Compound & Case & Theory & Remark & ΔE$_{B}$(In 1s, initial state) with respect to the pristine-film In average [eV] & Initial-state In 1s core-level binding energy shift relative to the same atom in the defect-free structure [eV] \\
\hline
InGaZnO$_{4}$ (amorphous, quench rate = 270 K/ps) & In atom (bonded to 4 O and 1 H; to 4 O without the defect; 1.97 Å from the defect) at an O vacancy holding two H (charge 0; as two H on metals; the missing O was bonded to 2 In and 2 Ga; nearest metals Ga at 1.8 Å, In at 2.1 Å, Ga at 2.4 Å, In at 2.5 Å and In at 3.6 Å) & DFT (r2SCAN) & not checked against measurements; a learned potential made the glass; with the core hole its sign may differ & -0.14 & -0.20 \\